Calculated properties

DFT (PBEsol) predicts that O$_7$Sb$_2$Zn$_2$ (#12) has an average distance from the Zn site to its 6 nearest neighbors of 2.242 Å.
DFT (PBEsol) predicts that FeMnRu$_4$Zr$_2$ (#139) has a bulk modulus K of 208 GPa.
r2SCAN meta-GGA predicts that Cd$_2$Hg$_2$SSe$_2$Te (#5) has a ΔH$_f$ of -0.47 eV/atom.
PET-OMat-S (machine-learned potential) predicts that Co$_3$Ga$_2$Ge$_2$ (#71) has a shear modulus (VRH average) of 57.03 GPa, a polycrystalline Young's modulus (Hill) of 149.9 GPa, a ν$_{VRH}$ of 0.314, a polycrystalline longitudinal sound velocity of 5.074 km s⁻¹, an isotropic aggregate V$_S$ of 2.643 km s⁻¹ and a Debye temperature from elastic constants of 370.6 K.
DFT (PBEsol) gives HfMgO$_6$Sc$_2$ (#148) (remark: without LO-TO splitting) a highest-frequency Γ mode without LO–TO splitting of 651 cm⁻¹.
DFT (PBEsol) predicts that FeS$_6$Sc$_5$ (#162) (remark: not the ground state; without LO-TO splitting) has a highest-frequency Γ mode without LO–TO splitting of 338 cm⁻¹.
r2SCAN meta-GGA gives TiV (#221) (remark: not the ground state; doubtful) an electronic DOS in a window of about ±0.2 eV centered on the Fermi energy of 2.177 states/eV per atom and a mean Fermi velocity ⟨v$_F$⟩ of 3.142 10⁵ m/s.
r2SCAN meta-GGA gives Ge$_3$O$_8$Pb (#148) an electron effective mass m* of 0.16 m0.
M06-SX predicts that AsFrNa$_2$S$_4$ (#121) has a calculated smallest direct gap of 3.585 eV.
DFT (PBEsol) predicts that Hg$_2$Pb$_3$Se$_3$Te$_2$ (#8) (remark: without LO-TO splitting) has a highest-frequency Γ mode without LO–TO splitting of 147 cm⁻¹.
HSE06 hybrid DFT predicts that Nb3CoAl3Si2 (P-62m) has a calculated bandgap of 0.00 eV.
SevenNet-0 (machine-learned potential) gives Ta3Nb3Pt2 (R32) a shear modulus (VRH average) of 37.33 GPa, a polycrystalline Young's modulus (Hill) of 105.5 GPa, a c$_{11}$ of 248.2 GPa, a c$_{12}$ of 172.1 GPa, a c$_{13}$ of 182.1 GPa and a c$_{33}$ of 237.2 GPa.
r2SCAN meta-GGA predicts that As$_3$Ga$_7$P$_3$Sb (#160) (+2.4% axial strain in the [0001] direction) has a unit-cell parameter a of 3.973 Å, a c lattice constant of 70.13 Å, a mass density of 4.821 g cm⁻³, a mean nearest-neighbor separation of 2.429 Å, a shortest Ga–neighbor distance in the first coordination shell of 2.378 Å and a longest Ga–neighbour distance in the first coordination sphere of 2.682 Å.
evGW0@r²SCAN gives orthorhombic BeSiN2 (Pna21) a calculated smallest direct gap of 7.234 eV.
PET-OMat-S (machine-learned potential) gives AgAl$_3$Ti$_2$ (#65) (+1.5% (010) biaxial strain) a volume per atom of 16.6 Å³/atom.
DFT (PBEsol) predicts that Na2CdSnSe3S (P1) has a low-frequency dielectric constant of 8.7.
WC predicts that C$_2$HfTaV (#5) has an electronic DOS in a window of about ±0.4 eV centered on the Fermi energy of 0.369 states/eV per atom.
HISS predicts that As$_3$B$_2$K$_6$P (#1) (remark: doubtful: it includes the strain energy of another functional's geometry) has an excess enthalpy over a mechanical mixture of C2/c K$_3$BP$_2$ and C2/c K$_3$BAs$_2$ of 0.140 meV per atom.
Experiment gives FeAsS (P21/c) at ambient pressure a band gap of 0.78 eV. DFT (PBEsol) gives FeAsS (P21/c) (at 4.5 GPa) a calculated smallest direct gap of 0.968 eV.
DFT (PBEsol) predicts that HgMg$_3$O$_4$ (#187) has a c$_{11}$ of 144.3 GPa, a c$_{12}$ of 149.3 GPa, a c$_{13}$ of 80.34 GPa, a c$_{33}$ of 141.4 GPa, a c$_{44}$ of 44.97 GPa and a shear modulus (VRH average) of 16.57 GPa.
PET-OMAD-S (machine-learned potential) gives cubic perovskite potassium tantalate (+2% axial strain in the [111] direction) a lowest zone-centre optic mode frequency (negative when imaginary) of 82.15 cm⁻¹.
r2SCAN meta-GGA predicts that GeSi$_7$ (#121) (remark: without LO-TO splitting) has a highest-frequency Γ mode without LO–TO splitting of 510 cm⁻¹.
r²SCAN+SOC predicts that Al$_3$TaTi$_2$ (#65) has a ΔH$_f$ of -0.40 eV/atom.
PET-OMat-S (machine-learned potential) predicts that HfN$_4$NbTa$_2$ (#25) has a shear modulus (VRH average) of 207.4 GPa, a polycrystalline Young's modulus (Hill) of 507.8 GPa, a ν$_{VRH}$ of 0.224, a polycrystalline longitudinal sound velocity of 6.755 km s⁻¹, an isotropic aggregate V$_S$ of 4.028 km s⁻¹ and a Debye temperature from elastic constants of 593.4 K.